{"formula": "InP", "sg": "No. 216", "case": "Mn on In's site at the P core of the 30° Shockley partial, Burgers vector 1/6⟨112⟩, line along ⟨110⟩, glide plane (111), core structure: glide set, with its core atoms paired along the line, one defect per 16.7 Å of line", "xc": "r²SCAN", "remark": "not checked against measurements", "transition level above the bulk valence band (0/-1, in the bulk) [eV]": 0.17}
{"formula": "SiC", "sg": "No. 216", "case": "interstitial H at the perfect screw dislocation, Burgers vector 1/2⟨110⟩, line along ⟨110⟩, core structure: glide set, reconstructed with a double period, one defect per 12.3 Å of line", "xc": "r²SCAN", "remark": "not checked against measurements", "transition level above the bulk valence band (+1/0, at the core) [eV]": 1.08, "transition level above the bulk valence band (0/-1, at the core) [eV]": 1.66, "transition level above the bulk valence band (+1/-1, in the bulk) [eV]": 1.30}
{"formula": "AlSb", "sg": "No. 216", "case": "interstitial Cu at the Sb core of the 30° Shockley partial, Burgers vector 1/6⟨112⟩, line along ⟨110⟩, glide plane (111), core structure: glide set, with its core atoms paired along the line, one defect per 17.5 Å of line", "xc": "HSE06 on r2SCAN geometries", "remark": "not checked against measurements; includes the potential of a charged line, which depends on the cell", "transition level above the bulk valence band (+1/-1, at the core) [eV]": 0.31}
{"formula": "Si", "sg": "No. 227", "case": "interstitial Cr at the Frank partial of vacancy type, Burgers vector 1/3⟨111⟩, line along ⟨110⟩, fault plane (111), core structure: 5/7 ring, with every atom fourfold, one defect per 15.4 Å of line", "xc": "r²SCAN", "remark": "not checked against measurements", "transition level above the bulk valence band (+1/0, at the core) [eV]": 0.33, "transition level above the bulk valence band (+1/0, in the bulk) [eV]": 0.71}
{"formula": "GaAs", "sg": "No. 216", "case": "Si on Ga's site at the perfect screw dislocation, Burgers vector 1/2⟨110⟩, line along ⟨110⟩, core structure: glide set, reconstructed with a double period, one defect per 16.0 Å of line", "xc": "r²SCAN", "remark": "not checked against measurements", "transition level above the bulk valence band (+1/0, at the core) [eV]": 0.37, "transition level above the bulk valence band (0/-1, at the core) [eV]": 0.67}
{"formula": "AlN", "sg": "No. 186", "case": "C on N's site at the threading screw (c-type) dislocation, [0001] Burgers vector, [0001] line, energetically preferred core among those found, defect–defect distance along the line 10.0 Å", "xc": "r²SCAN", "remark": "not checked against measurements", "transition level above the bulk valence band (+2/+1, at the core) [eV]": 1.58, "transition level above the bulk valence band (+1/-1, at the core) [eV]": 2.16, "transition level above the bulk valence band (+1/0, in the bulk) [eV]": 0.23, "transition level above the bulk valence band (0/-1, in the bulk) [eV]": 1.21}